DFT results

r2SCAN run on oxygen-vacancy–fluorine complex near the interface of an amorphous HfO2 film on amorphous SiO2, 0.8 Å deep in a-SiO2, measured from interface 1 (remark: one site in one model; not checked against measurements) finished: binding energy versus interstitial F 4.8 Å into amorphous SiO2, positive if bound, EF at the center of the a-HfO2 band gap = 2.37 eV, F binding energy relative to interstitial F 4.8 Å into a-SiO2, positive if bound, EF at the CBM of a-HfO2 = -2.07 eV
PBEsol on r²SCAN geometries run on Si(100)-(2×1), with one F on each dimer atom, one impact of a neutral 75 eV Ar atom, incident along the normal, aimed at a point 0.1 Å from the highest atom, which is F, on a line that passes 0.11 Å from F 1.5 Å above the top and 0.60 Å from Si at the top, slab at 0 K (remark: not checked against measurements; an atom ended towards the impact's periodic image; the slab is thin for this impact; not converged with the k-mesh; one trajectory, not a mean) finished: net energy change of the relaxed slab plus any departed species at rest, relative to the pristine slab and the free projectile = 15.43 eV
PBEsol ΔSCF on HSE06 geometries run on Al2O3 on (0001) GaN, O atom (bonded to 3 Al at 1.82 to 1.88 Å; 4.3 Å from the defect's centre; 4.4 Å into the amorphous Al2O3 from the interface at the N face (000-1) of GaN) at interstitial H (charge +1; 2.6 Å into the amorphous Al2O3 from the interface at the Ga face (0001) of GaN) in a stack (remark: atoms' shifts narrowly missed their lab check; one small model of the interface; the glass has partly ordered) finished: O 1s CLS vs. mean BE inside defect-free a-Al2O3 = 0.25 eV, initial-state component of the O 1s binding-energy shift, referenced to the average peak position inside the pristine a-Al2O3 = 0.39 eV, screening contribution to the O 1s binding-energy shift with respect to the average inside the a-Al2O3 without the defect = -0.14 eV
r²SCAN+rVV10 run on an adatom of Cr on free-standing monolayer InSe finished: stable defect charge q (EF = midgap) = 1 e
transition-state theory with Eckart tunneling on r²SCAN-D4//ωB97X-D3(BJ) run on protolytic elimination of HF from ReF6 + H2O2 to form Re(OOH)F5 in the gas phase (remark: the same calculation in ωB97M-V missed its lab check on rates; strong spin-orbit coupling is left out) finished: log10(k∞/cm³ molecule⁻¹ s⁻¹) at 100 °C = -20.0, log10(k∞/cm³ molecule⁻¹ s⁻¹) at 200 °C = -18.8, log10(k∞/cm³ molecule⁻¹ s⁻¹) at 300 °C = -17.9, log10(k∞/cm³ molecule⁻¹ s⁻¹) at 400 °C = -17.3
r2SCAN run on oxygen interstitial near the heterointerface of an amorphous SiO2 film on amorphous InGaZnO4, 1.8 Å into the amorphous InGaZnO4 from interface 1, bonded to 1 In + 1 Si + 1 Zn at charge +2, bonded to 1 In + 1 Si + 1 Zn at charge -2, Fermi level at the VBM of amorphous InGaZnO4, against O2 molecules (remark: one site in one model; the defect moves or rebonds away from this site; not converged with the cell's size; its depth differs with its charge; not checked against measurements) finished: formation energy for a defect charge of +2 = 0.25 eV
r²SCAN+rVV10//rev-vdW-DF2 run on net deposition reaction Co(CO)4 (g) + 6 SiH2Cl2 (g) -> CoSi2 (s) + 4 SiHCl3 (g) + 4 CO (g) + 4 H2 (g) (remark: this method missed its lab check, putting depositions too far uphill) finished: ΔE_elec of reaction = 0.66 eV, Gibbs free energy of reaction at 200 °C and 1 bar partial pressure of each gas = -2.22 eV, Gibbs free energy of reaction at 300 °C and 1 bar partial pressure of each gas = -2.75 eV, Gibbs free energy of reaction at 400 °C and 1 bar partial pressure of each gas = -3.28 eV
LC-ωPBE-D3(BJ)/SMD//B3LYP-D4 run on the aqueous cleavage of the Si-N bond of Si(NH2)2(OH)-N(SiH3)2 (a cluster model of silicon nitride) by F⁻ with NH4⁺, 3 further explicit waters, etchant at 1 mol/L, its parts already together, associative path (remark: this method missed its lab check) finished: ΔGRC relative to isolated reactants (T = 25 °C) = 11.2 kJ/mol, Gibbs free energy of the first transition state (Si-F bond formation) relative to the separated reactants at 25 °C = 51.7 kJ/mol, Gibbs free energy at 25 °C of adduct intermediate Int1 referenced to the infinitely separated reactants = 1.8 kJ/mol, ΔG of TS2 vs. separated reactants (H transfer, 25 °C) = 40.0 kJ/mol, Gibbs free energy of the second intermediate (adduct) relative to the separated reactants at 25 °C = 28.6 kJ/mol, ΔG‡ of TS3 for Si–O formation with H transfer at 25 °C, measured from the separated reactants = 53.2 kJ/mol
r²SCAN with HSE06 band edges run on cubic La2O3 in Ia-3, cubic, Ru interstitial, optimal growth conditions for doping, Ru at 0 eV on a chemical-potential scale where the pure element is 0 (remark: a lower state may be missing; an unsure finite-size correction; not checked against measurements) finished: formation energy (charge +5, Fermi level at VBM) = -6.31 eV, formation energy (charge +4, Fermi level at VBM) = -5.41 eV
r²SCAN+rVV10 run on α-cristobalite SiO2(101) surface with 4.9 single silanol groups per nm², C atom (in C7H9O3Ru; bonded to H, O and 2 C; one of 2 alike) of the adsorbed product of the step O-Ru(EtCp)* + O3 → O-Ru(EtCpO3)* (earlier: Ru(EtCp)(dmpd) binds at O-H and loses dmpd as Hdmpd; dmpd = 2,4-dimethylpentadienyl), surface concentration Γ = 0.61 nm⁻² (remark: the product may have lower forms) finished: internuclear distance of the carbon-hydrogen bond = 1.09 angstrom, internuclear distance of the carbon-oxygen bond = 1.45 angstrom, shortest C–C bond length = 1.51 angstrom, longest C–C bond = 1.56 angstrom, height h above the top non-H atom of the adsorbate-free slab = 1.5 angstrom
r²SCAN ΔSCF on r²SCAN+rVV10 geometries run on hydroxylated m-HfO2(-111) slab with 2.3 singly coordinated and 2.3 bridge-bonded OH groups per nm² of surface, surface Hf atom (bonded to 6 O, and to Br of the adsorbate; 1.9 Å below the adsorbate-free surface's top heavy atom) beside intact adsorbed Br2, surface concentration Γ = 0.76 nm⁻² (remark: its lab check passed, but had no case like this; its calibration, in a metal, may not carry over; less sure for a transition metal in a compound) finished: BE(Hf 4f7/2) relative to E_vac of the surface prior to adsorption (single-line experimental calibration) = 21.48 eV
r²SCAN on HSE06 geometries run on zircon-type ZrSiO4, defect pair of a P-on-Si substitution and an O-site vacancy, charge 0, spin 1/2, about Cs symmetry, nucleus: Si with 4 O at 1.62 to 1.63 Å, 7.3 Å from the atom with the most spin finished: Voronoi spin population of the atom = 0.002 electrons
rev-vdW-DF2 run on reaction 2 Ni(PF3)4(g) + 3/2 [Al(N(CH3)2)3]2(g) → Ni2Al3(s) + 8 PF3(g) + 9 CH3NCH2(g) + 9/2 H2(g) (remark: this method missed its lab check, putting depositions too far uphill) finished: ΔE_elec of reaction = 16.58 eV, Gibbs free energy of reaction at 200 °C and 1 bar partial pressure of each gas = 0.84 eV, Gibbs free energy of reaction at 300 °C and 1 bar partial pressure of each gas = -1.97 eV, Gibbs free energy of reaction at 400 °C and 1 bar partial pressure of each gas = -4.78 eV
rev-vdW-DF2//r²SCAN+rVV10 run on HBr on the fluorinated α-Al2O3 (1-102) face with 8.2 on-top F and 8.2 bridging F per square nanometre, molecularly adsorbed at 0.82 per nm² (remark: not checked against measurements; the surface is metastable, as it has a lower form) finished: adsorption energy (negative if bound) = -0.19 eV
HSE06-D3(BJ)//r²SCAN+rVV10 run on HfOF2 in amorphous form, reaction Hf(acac)3* + F* + Hacac(g) → Hf(acac)4* + HF(g) at a top Hf atom (originally bonded to 6 F), surface area of 1.39 nm² per cell (remark: not checked against measurements; a state may be metastable; crowded by its periodic images; one site of one small amorphous model) finished: energy change on ligand uptake = 0.77 eV
r²SCAN+rVV10//rev-vdW-DF2 run on reaction Si2Cl6* → SiCl2SiCl3* + Cl* on Si-terminated PtSi(011) (axes b < a < c) precovered with 5.7 Cl per nm², in-plane cell area 1.58 nm² (remark: the same calculation in rev-vdW-DF2 missed its lab check on clean surfaces' barriers; the surface itself rearranges; DFT didn't follow the whole path; it binds differently on the clean surface) finished: ETS(covered) − ETS(clean), both relative to the gas phase = 2.25 eV
LAK on r²SCAN geometries run on bulk BP (F-43m) in which 1.56% of the boron sites are occupied by cadmium (impurity density 6.7×10²⁰ cm⁻³), neutral dopants in a periodic supercell, undoped r2SCAN lattice parameters, without SOC (remark: not checked against measurements; its carriers are neither clearly free nor bound; the valence band edge is ill-defined) finished: calculated average in-gap impurity band energy relative to the VBM = 0.24 eV, calculated lower edge of the in-gap impurity band relative to the VBM = 0.06 eV, calculated upper edge of the in-gap impurity band relative to the VBM = 0.45 eV, fractional occupation of the impurity band in the band gap = 77 %, weight of the in-gap impurity states on the Cd site = 14 %, combined contribution of the sites adjacent to the Cd dopant to the in-gap defect band = 30 %
RPBE//r²SCAN+rVV10 run on GaF3(01-12) (6-fold coordinated site), reaction Ga* + 3 F* + 2 Hacac(g) → Ga vacancy + GaF(acac)2(g) + 2 HF(g) at a top Ga atom (originally bonded to 6 F), surface area of 2.01 nm² per cell (remark: r2SCAN+rVV10 missed its lab check on which materials etch) finished: net reaction energy per atom removed = 1.61 eV
PBEsol run on Ir in Fm-3m, cubic, [001] step on the (110) surface, stepped (320) face without reconstruction, monolayer steps, 6.8 Å terrace width, 6-coordinate Ir atom counting bonds up to 3.25 Å finished: outward relaxation perpendicular to the vicinal surface relative to the bulk-terminated position = -0.18 angstrom, average relative bond-length change Δd/d_bulk = -3.1 %, εd − EF (occupied states only) = -2.71 eV
PBEsol run on ZrN in Fm-3m, cubic, tensile axis [111], superimposed isotropic tension held at 2 GPa, remaining stresses relaxed, with the hydrostatically expanded crystal as the stress and strain reference (remark: past the first instability in r2SCAN) finished: true stress σ at a tensile strain of 20% = 59.9 GPa, true stress σ at a tensile strain of 22.5% = 65.9 GPa, true stress σ at a tensile strain of 25% = 71.3 GPa, true stress σ at a tensile strain of 27.5% = 76.0 GPa, true stress σ at a tensile strain of 30% = 80.1 GPa, true stress σ at a tensile strain of 32.5% = 83.7 GPa
r2SCAN run on vacancy on an As site with F incorporated, near the interface of Al2O3 on GaAs(001) with Ga termination, distance into GaAs from interface 1: 1.7 Å (upper cation-terminated (001) face of GaAs, Al2O3 overlayer) (remark: one site in one model; includes a wider rearrangement of the stack; its depth differs with its charge; not checked against measurements) finished: dissociation energy for release of a free F atom, defect charge q = -1 in both initial and final states = 4.73 eV
LDA run on polar Pca2₁ ZrO2 with cation-site fractions of 6.25% Sr and 12.5% Ta, unstressed, one Zr26Ta4Sr2O64 special quasi-random structure, single-domain, long axis labelled 1, positive 3 along the polarization relative to the fluorite parent phase (remark: not checked against measurements) finished: 33 component of the piezoelectric stress tensor e = -1.37 C/m², 31 component of the piezoelectric stress tensor e = -1.28 C/m², 32 component of the piezoelectric stress tensor e = -1.88 C/m², 15 component of the piezoelectric stress tensor e = -0.03 C/m², 24 component of the piezoelectric stress tensor e = 1.03 C/m²
HSE06 run on low-density amorphous InGaZnO4 (5.24 g/cm³) with one O atom replaced by F, O site, originally CN = 3 with r(O–Ga) = 1.81, 1.86 Å and r(O–Zn) = 2.00 Å (remark: a learned potential made the glass; not checked against measurements; one site in one model) finished: Fermi level, counted upwards from the conduction band minimum, at which the ion takes two electrons and parts into a neutral O vacancy and a distant ion (charge +1) = 0.41 eV
r²SCAN on HSE06 geometries run on wurtzite AlN in P63mc, Sc on Al's site next to a vacancy of Al, charge -2, spin 1/2, about C1 symmetry, nucleus: Sc with 5 N at 1.93 to 2.72 Å, part of the defect, 4.36 Å from the atom with the most spin (remark: transition-metal guests' couplings missed their lab check) finished: isotropic ⁴⁵Sc hyperfine coupling constant A_iso = -0.42 MHz, ⁴⁵Sc dipolar hyperfine coupling constant T (A∥ = a_iso + 2T) = -0.33 MHz
r²SCAN with HSE06 band edges + a polaron self-interaction correction run on BN in F-43m, Gd on B's site (remark: not converged with the cell's size) finished: 0–0 transition energy for electron capture starting from charge state +1 = 5.09 eV, reorganisation energy λ for electron capture by a centre of charge +1 = 0.61 eV, mean phonon energy ħω for electron capture at q = +1 = 119 meV, classical ΔEb for nonradiative electron capture at charge +1 = 8.21 eV, spectral width of the emission at T = 300 K (e⁻ capture, initial q = +1) = 0.64 eV
harmonic transition-state theory on RPBE//rev-vdW-DF2 run on the reaction SiH3OCH3* → SiH2OCH3* + H* on Si-terminated ZrSi2(021) (axes c < a < b) finished: log10(k_rev/s⁻¹) at 300 °C, per site at unit coverages = 0.6, log10 of the reaction probability per incident gas molecule at 300 °C = -8.2
PBEsol on r²SCAN geometries run on ZrC in Fm-3m, cubic, vacancy-assisted Si migration, on the C sublattice, in a pair with one C vacancy (remark: not checked against measurements) finished: solute–vacancy binding energy (positive = attractive) = 0.13 eV
r²SCAN+rVV10 run on lone Sn adatom at a square-microfaceted A step on Ti(0001) (remark: this method missed its lab check on metal adatoms) finished: atomic adsorption energy at the ascending step edge, relative to the free atom (negative if bound) = -5.097 eV
r2SCAN run on amorphous Ga-Zn mixed oxide with a molar Ga-to-Zn ratio of 5:1, Ga atom (bonded to 5 O; 3.61 Å from the defect) at interstitial H (charge -1; as a hydroxyl; nearest metals Ga at 2.5 Å, Zn at 2.5 Å, Ga at 2.6 Å, Ga at 2.7 Å and Ga at 2.9 Å) (remark: such values missed their lab check; a learned potential made the glass; metals trap two of the electrons) finished: ⁷¹Ga quadrupolar coupling constant C_Q = 17.7 MHz, electric field gradient asymmetry parameter = 0.70
r²SCAN ΔSCF on r²SCAN+rVV10 geometries run on clean W(110), C atom (bonded to 3 C and Ru, and to W of the surface) of intact adsorbed (2,4-dimethylpentadienyl)(ethylcyclopentadienyl)ruthenium, surface concentration Γ = 0.88 nm⁻² (remark: not checked against measurements; partly dissociated, with a bond stretched by over 18%) finished: core-level C 1s binding-energy shift (relative to C bonded to 3 C and Ru in gaseous Ru(EtCp)(dmpd), 1.43, 1.43, 1.50 and 2.15 Å from its heavy neighbours, after adding the adsorbate-free surface's work function) = -0.39 eV, initial-state part of the C 1s shift (relative to C bonded to 3 C and Ru in gaseous Ru(EtCp)(dmpd), 1.43, 1.43, 1.50 and 2.15 Å from its heavy neighbours, after adding the adsorbate-free surface's work function) = 2.01 eV, final-state (screening) part of the C 1s shift (relative to C bonded to 3 C and Ru in gaseous Ru(EtCp)(dmpd), 1.43, 1.43, 1.50 and 2.15 Å from its heavy neighbours, after adding the adsorbate-free surface's work function) = -2.40 eV
HISS run on zinc-blende SiGe in F-43m, P on Ge's site next to a vacancy of Si, an ordered alloy, net spin 2 μB at charge -1 and 1 μB at charge -2 (remark: the spin is unsure) finished: mass-weighted lattice relaxation ΔQ between the -1 and -2 charge states = 2.68 amu^½ Å, largest atom displacement on changing charge state, -1/-2 = 0.15 angstrom
r2SCAN run on titanium-doped α-Ga2O3 (R-3c), 6.25% Ga-site substitution, 2.6×10²¹ cm⁻³, periodic array of neutral dopants, at the undoped r2SCAN lattice, site symmetry 1 (remark: not checked against measurements; another form is close in energy, and other methods may prefer it) finished: average first-shell distance around titanium = 2.041 angstrom, d_min(Ti–NN) = 1.933 angstrom, maximum Ti–ligand bond length = 2.104 angstrom, displacement Δr of Ti relative to the host lattice site = 0.04 angstrom, spin magnetic moment per dopant atom = 1 μ_B, average bond length of the replaced host atom before doping = 1.999 angstrom